Simulation summary

Calculations on an intermediate formed when MoHCl3 undergoes gas-phase ligand exchange with AlH3 to yield MoH2Cl2 and AlH2Cl (triplet spin state, new bonds formed and old bonds not yet broken) with PW6B95-D3(BJ)//ωB97X-D3(BJ) (remark: not checked against measurements) yield an enthalpy change from the free reactants at 298 K of -119.0 kJ/mol. With HSE06 on r2SCAN geometries, we obtain for AlN (P63mc) with Sb on 2.78% of the N sites (1.3×10²¹ cm⁻³) (periodic array of neutral dopants, at the undoped r2SCAN lattice, no spin-orbit coupling) (remark: not checked against measurements) a calculated mean energy of the second-lowest Sb p level in the gap (above the valence band edge) of 2.13 eV, a calculated bottom of the second-lowest Sb p level in the gap (above the valence band edge) of 2.07 eV, a calculated top of the second-lowest Sb p level in the gap (above the valence band edge) of 2.24 eV, a filling of the second-lowest Sb p level in the gap of 100 % and a share on Sb of the second-lowest Sb p level in the gap of 51 %. With RPBE, we obtain for diffusion of Al along the boundary of a Σ7 (321)[-111] symmetric tilt bicrystal of fcc Cu (remark: the same calculation in r2SCAN missed its lab check) an activation energy for diffusion along [-111] (including any defect formation energy) of 0.94 eV, an activation energy for diffusion along [1-45] (including any defect formation energy) of 0.94 eV, a minimum activation energy over directions, referenced to bulk diffusion of -0.70 eV and an Ea,gb(min) − Ea,bulk + ΔE_seg of -0.77 eV. Calculations on the ligand transfer F* + CH3COCl → Cl* + CH3COF, which hands Cl to a top Zn atom (originally bonded to 4 F and 1 O) on fluorinated wurtzite ZnO(10-10) with 11.9 F/nm² (surface unit cell of 1.34 nm²) with ωB97M-V//r2SCAN+rVV10 (remark: r2SCAN+rVV10 missed its lab check on barriers; a higher saddle may lie on the way; the barrier may be largely the molecule's release from another site; the surface is metastable, as it has a lower form) yield a transition-state energy relative to the separated reactants of -0.54 eV and a reverse barrier from the adsorbed products of 0.62 eV. With r2SCAN with HSE06 band edges, we obtain for a Co substitutional on Al in monoclinic Al7BN8 (Cm, #8) (ordered alloy, Wyckoff position 4b, coordinated by 4 N at an average distance of 1.90 Å) (remark: this method missed its lab check on levels) a no-phonon line energy for electron trapping by the defect in charge state 0 of 2.74 eV, a lattice reorganization energy λ (e⁻ capture, initial q = 0) of 0.59 eV, an average vibrational quantum for electron capture by a centre of charge 0 of 92 meV, a lower bound on the HR factor for electron capture at charge 0 of 6.4, a classical nonradiative multiphonon (NMP) barrier for electron capture in charge state 0 of 1.95 eV and a PL FWHM (300 K, electron capture, initial charge 0) of 0.56 eV. With r2SCAN+rVV10//rev-vdW-DF2, we obtain for RhH(PF3)4* on H-precovered Rh(111), 7.6 H nm⁻² (1.57 nm² surface supercell) (remark: the same calculation in rev-vdW-DF2 missed its lab check on clean surfaces; the slab's lower magnetic state isn't used; it binds differently on the clean surface) a change in adsorption energy relative to the clean surface (positive = weaker binding) of -0.30 eV. With DD-PBE0 on HSE06 geometries, we obtain for the complex formed by a S substitutional on O and a S substitutional on O in m-HfO2 (charge -1, spin 1/2, on the O site with 3 Hf at a mean 2.08 Å and the O site with 3 Hf at a mean 2.08 Å, about C1 symmetry, nucleus: Hf with 7 O at 2.04 to 2.28 Å, 3.35 Å from the atom with the most spin) a spin-up minus spin-down electron count in the atom's Voronoi cell of 0.059 electrons. Calculations on an O atom (bonded to 2 Ga and 1 Zn; 2.88 Å from the defect) at an O vacancy (charge 0; the missing O was bonded to 1 In and 2 Ga; nearest metals Ga at 1.6 Å, Ga at 1.6 Å, In at 2.9 Å, Ga at 3.1 Å and Zn at 3.1 Å) in amorphous indium gallium zinc oxide with an atomic ratio of In:Ga:Zn = 1:2:1 with LAK on r2SCAN geometries (remark: such values missed their lab check; a learned potential made the glass) yield a C_Q(¹⁷O) of -4.82 MHz. Calculations on the second transition state in the aqueous cleavage of the Ga-As bond of GaCl2(H2O)-AsH2 (a cluster model of GaAs) by water (3 further explicit waters, in pure water, hydrolysis; at this point: Ga-As breaks) with ωB97M-V/SMD//B3LYP-D4 yield a WBI of the Ga–As bond to the leaving group of 0.25 and a q_IAO(leaving As) of 0.21 e. With r2SCAN ΔSCF, we obtain for Ca on La's site next to Hf on Al's site in rhombohedral LaAlO3 (R-3c) (charge 0, atom: Ca with 12 O at 2.45 to 3.06 Å and 1 Al at 3.11 Å, part of the defect) (remark: such values missed their lab check, which had only other elements) a Ca 2p BE shift referenced to the calcium-on-lanthanum defect with charge -1 of 0.13 eV, an initial-state term of ΔEB(Ca 2p) (reference: Ca on the La site, defect charge -1) of 0.13 eV and a Ca 2p XPS shift due to final-state effects (referenced to calcium substituting for lanthanum in the -1 charge state) of 0.00 eV. Calculations on Ga substituting for Ag at the (111) coherent twin boundary in cubic Ag (Fm-3m, #225) with r2SCAN (VASP) yield a Q_Bader(Ga), site nearest the fault plane of 0.3 e, a minimum Ga–Ag separation for the site nearest the fault plane of 2.887 Å, a distance of the Ga atom from its nominal position when occupying the site nearest the fault plane of 0.00 Å, a net atomic charge of Ga from Bader analysis, far from the fault of 0.3 e, a shortest Ga–Ag bond length far from the fault of 2.887 Å and a Ga off-site displacement (far from the fault plane) of 0.00 Å. Calculations on the gas-phase conversion of AlH(CH3)2 to Al(CH3CH2O)(CH3)2 via protonolysis by CH3CH2OH with release of H2 with ωB97M-V//ωB97X-D3(BJ) (remark: this method missed its lab check on activation energies) yield a ΔH‡ (298 K, singlet path, vs. separated reactants) of -36.2 kJ/mol. With PBEsol ΔSCF on r2SCAN+rVV10 geometries, we obtain for an O atom (in C3H10AlN2O; bonded to C and Al; accepting 2 H bonds from N) of the adsorbed product of the step N-AlMe(OiPr)* + N2H4 → N-Al(OiPr)(NHNH2)* + CH4 (earlier: AlMe2(OiPr) monomer binds at N-H and loses Me as CH4) on AlN(10-10) with one NH2 adsorbed at each top-layer Al site and one H at each top-layer N site (1.08 nm⁻² coverage) (remark: its lab check passed, but had no case like this; the product may have lower forms) a binding energy Eb of the oxygen 1s level with respect to the vacuum level of the surface without adsorbates (calibrated to one measured line) of 535.26 eV. Calculations on the complex formed by a C substitutional on As and an As vacancy defect in zincblende GaAs (M_tot = 1 μ_B at q = -1, M_tot = 0 μ_B at q = -2) with DD-r2SCAN (remark: one charge is never the lowest (negative U); the pair isn't bound at some charges; such values missed their lab check) yield a vertical photoionization energy for electron emission from charge state -2 of 0.88 eV and an Eem for hole capture at q = -2 (vertical, if radiative) of 0.47 eV. Calculations on the gas-phase ligand-exchange reaction TaBr5 + SiH2I2 → TaBr4I + SiH2BrI with transition-state theory with Eckart tunneling on r2SCAN-D4//ωB97X-D3(BJ) (remark: not checked against measurements) yield a log10(k∞/cm³ molecule⁻¹ s⁻¹) at 100 °C of -26.1, a log10(k∞/cm³ molecule⁻¹ s⁻¹) at 200 °C of -23.9, a log10(k∞/cm³ molecule⁻¹ s⁻¹) at 300 °C of -22.5 and a log10(k∞/cm³ molecule⁻¹ s⁻¹) at 400 °C of -21.5. Calculations on a Ga atom (bonded to 4 O; 3.11 Å from the defect) at interstitial H (charge -1; as H on metal; nearest metals Zn at 1.6 Å, Zn at 1.8 Å, Ga at 3.1 Å, Ga at 3.2 Å and Zn at 3.3 Å) in amorphous ternary oxide containing gallium and zinc in a mole ratio of 1 to 1 with HSE06 on r2SCAN geometries (remark: such values missed their lab check; a learned potential made the glass; usually not the lowest form at this charge) yield a ⁷¹Ga quadrupole coupling constant (C_Q) of 14.3 MHz. Calculations on a Zn atom (bonded to 4 O; to 5 O without the defect; 3.58 Å from the defect) at an O vacancy holding two H (charge 0; as two H on metals; the missing O was bonded to 2 In and 1 Zn; nearest metals Zn at 1.8 Å, In at 1.9 Å, In at 2.4 Å, In at 3.1 Å and Zn at 3.6 Å) in amorphous ternary oxide containing indium and zinc in a mole ratio of 1 to 2 with HSE06 on r2SCAN geometries (remark: such values missed their lab check; a learned potential made the glass) yield a ⁶⁷Zn C_Q of -18.2 MHz. Calculations on a Be substitutional on Al in α-Al2O3 (charge 0, spin 1/2, about C1 symmetry, nucleus: Al with 6 O at 1.86 to 2.00 Å, 2.0 Å from the atom with the most spin) with HSE06 hybrid DFT (remark: the isotropic part lacks core polarization) yield a ²⁷Al principal hyperfine constant Aii (smallest in magnitude) of -9.54 MHz, a principal ²⁷Al hyperfine coupling of second-largest magnitude of -12.2 MHz and a ²⁷Al principal hyperfine constant Aii (largest in magnitude) of -12.4 MHz. With LC-ωPBE-D3(BJ)/SMD//B3LYP-D4 with no outer waters, we obtain for the aqueous conversion of [Mn(C6H6O7)(H2O)3] (octahedral, sextet, ligand bound by 1 alcohol OH and 2 carboxyl O, protonated at carboxyl O and coordinated alcohol O) to [Mn(C6H6O7)(H2O)4] (octahedral, sextet, ligand bound by 1 alcohol OH and 1 carboxyl O, protonated at carboxyl O and coordinated alcohol O) (balanced by liquid water; ligand, in any protonation state: citrate) (remark: not checked against measurements) a standard Gibbs free energy change at 25 °C of 14.2 kJ/mol. With RPBE//rev-vdW-DF2, we obtain for AlH3Cl adsorbate on Ni2Al3(10-11), Al-terminated (remark: the same calculation in rev-vdW-DF2 missed its lab check) a formation energy w.r.t. Al(s) + HCl(g) + H2(g) of -2.34 eV. Calculations on interstitial O near the interface of amorphous Al2O3 on monolayer MoS2 (2.1 Å into the amorphous Al2O3 from interface 1, bonded to 1 Al + 1 O at charge +2, bonded to 2 Al + 1 H at charge -2) with HSE06+D3(BJ) (remark: one site in one model; the glass itself may hold the carrier; includes a wider rearrangement of the stack; not converged with the cell's size; an unsure charge correction; this method missed its lab check; includes rebonding) yield a 1D configuration coordinate offset ΔQ, charge states +2/0 of 19.4 amu^½ Å. With r2SCAN meta-GGA, we obtain for an In atom (bonded to 5 O; to 6 O without the defect; 2.57 Å from the defect) at an O vacancy holding one H (charge -1; as H on metal; the missing O was bonded to 2 In and 2 Zn; nearest metals Zn at 1.8 Å, Zn at 2.0 Å, In at 2.1 Å, In at 2.6 Å and Zn at 3.8 Å) in non-crystalline InGaZnO4 (remark: not checked against measurements; a learned potential made the glass; it may ionize in a larger cell; metals trap two of the electrons, and in HSE06 such forms are almost never as stable as charge +1; without the cell's charged background, about 0.2 eV higher per unit of positive charge; with the core hole its sign may differ) an initial-state ΔBE(In 1s) vs. the In mean in the defect-free film of -0.17 eV and an initial-state In 1s core-level binding energy shift relative to the same atom in the defect-free structure of 0.41 eV. Calculations on InAlP2 (P-4m2) doped with zinc to 6.8×10²⁰ cm⁻³ (6.25% of the aluminum sites) (ordered alloy, neutral dopants in a periodic supercell, undoped r2SCAN lattice parameters, without SOC) with HSE06 on r2SCAN geometries (remark: not checked against measurements) yield a height of the valence-band maximum (VBM) above the Fermi energy of 0.215 eV and a conduction band minimum relative to the Fermi level of 2.435 eV. With PBE0-D3(BJ)/SMD//B3LYP-D4 with no outer waters, we obtain for the complex formation step Zn(C2H3O2)2(H2O)4 + C2H3O2⁻ ⇄ Zn(C2H3O2)3(H2O)3⁻ + H2O in aqueous medium (ligand, in any protonation state: acetate) (remark: the same calculation in ωB97M-V/SMD missed its lab check; the method's mean absolute error on like measurements is 10.0 log units) a decadic logarithm of the complexation constant at 25 °C of 3.3. With HSE06 hybrid DFT, we obtain for the complex formed by an Al substitutional on Ti and an interstitial H atom in rutile TiO2 (charge +1, spin 1/2, about C1 symmetry, nucleus: O with 3 Ti at 1.90 to 2.12 Å, 2.73 Å from the atom with the most spin) (remark: the sign means little, as η is near 1) a ¹⁷O quadrupole coupling constant of -1.59 MHz and an electric field gradient asymmetry parameter of 0.92. Calculations on Ca-substituted Ruddlesden-Popper Sr5Ti4O13 (2 Ca on Sr sites per 2 f.u.) (lowest arrangement found, stress-free, space group Cc, the ideal Ruddlesden-Popper cell's axes a ≤ b) with DFT-LDA (remark: the same calculation in r2SCAN+rVV10 missed its lab check; the cell is polar, so this may be a frozen ferroelectric's response) yield a soft-mode frequency ωs in the a direction of 77 cm⁻¹, a b-axis soft-mode frequency of 77 cm⁻¹, a soft-mode frequency along the c axis of 178 cm⁻¹, a ratio of the soft-mode dielectric strength to the ionic permittivity along a of 0.11, a fraction of the b-axis ionic permittivity due to the soft mode of 0.11 and a Δε_soft/ε_ion along c of 0.12. Calculations on the reaction Sr-O + HF → Sr-F + H-O of one molecule with one Sr-O bond in amorphous SrTiO3 (mean over 3 typical bonds) with PBE0-D3(BJ) on r2SCAN+rVV10 geometries (remark: the same calculation in r2SCAN+rVV10 missed its lab check on reaction energies; a learned potential made the glass; the search is unsure in glasses with a metal; at some sites the attacked bond doesn't fully break) yield a reaction energy relative to the gas-phase molecule and the pristine glass (negative = exothermic) of -0.85 eV. Calculations on the aqueous oxidation of the In-P bond of In(OH)2(H2O)-PH2 (a cluster model of InP) by Br2 (3 further explicit waters, etchant at 1 mol/L, multistep oxidation) with LC-ωPBE-D3(BJ)/SMD//B3LYP-D4 (remark: this method missed its lab check; includes the metal's uptake of water; the metal may hold too few waters) yield a free energy of the pre-reaction complex with respect to the isolated reactants at 25 °C of 6.4 kJ/mol, a Gibbs energy of I1 relative to the free reactants, with the bond whole and no new non-water group on the metal once the oxidant has split, at 25 °C of -166.0 kJ/mol, a relative free energy of the second intermediate (reference: separated reactants), bond not yet broken, oxidant already split, no new ligand apart from water on the metal, 25 °C of -176.4 kJ/mol, a Gibbs energy ΔG of the In–P bond-breaking transition state TS3 at 25 °C referenced to infinitely separated reactants of -165.8 kJ/mol and a ΔG of the product complex vs. separated reactants (25 °C) of -280.9 kJ/mol. Calculations on an Ag substitutional on Bi in monoclinic BiSbTe3 (P2/m, #10) (ordered phase of the alloy, optimal growth conditions for incorporation, chemical potentials of -0.12 eV (Ag) and -0.67 eV (Bi) relative to their elemental references) with r2SCAN+rVV10 with HSE06 band edges (remark: an unsure finite-size correction; not checked against measurements) yield a formation energy in the -2 charge state with the Fermi level at the valence band maximum of 0.61 eV and a defect formation energy E^f for a mid-gap Fermi level of 0.01 eV. With DFT-LDA, we obtain for polar orthorhombic (Pca21) Hf0.5Zr0.5O2 with Y on 6.25% of the cation sites and Ta on 6.25% of the cation sites ((001)-oriented film at 0% epitaxial strain, biaxial, one Hf14Zr14Y2Ta2O64 special quasirandom structure, uniform switching through the Pbcm phase, oxygen ions passing through the cation planes) (remark: not checked against measurements) a ferroelectric switching barrier of 146.8 meV per formula unit, an energy of the switched state relative to the initial state, with the dopant sites unchanged of -0.2 meV per formula unit and a c-axis spontaneous polarization, half the polarization change on switching of 67.1 μC/cm2. With HSE06 ΔSCF on r2SCAN geometries, we obtain for an In atom (with a share of the trapped electrons; neighbours O at 2.16, 2.29, 2.31, 2.32 and 2.43 Å; nearest metal In at 2.92 Å; 1.91 Å from the defect) at an O vacancy holding one H (charge -1; as H on metal; the missing O was bonded to 4 In; nearest metals In at 1.8 Å, In at 1.9 Å, In at 2.1 Å, In at 2.8 Å and Ga at 3.7 Å) in amorphous indium gallium zinc oxide with an atomic ratio of In:Ga:Zn = 5:1:3 (remark: not checked against measurements; a learned potential made the glass; it may ionize in a larger cell; metals trap two of the electrons, and in HSE06 such forms are almost never as stable as charge +1; without the cell's charged background, about 0.2 eV higher per unit of positive charge) a ΔBE(In 3d) relative to the In mean in the defect-free film of -0.44 eV. With r2SCAN+rVV10, we obtain for polar orthorhombic (Pca21) Hf0.75Zr0.25O2 with Ti on 6.25% of the cation sites (stress-free, one quasi-random Hf23Zr7Ti2O64 cell) an effective coordination number (ECN) of O of 3.4 and an average length of bonds to O of 2.123 Å.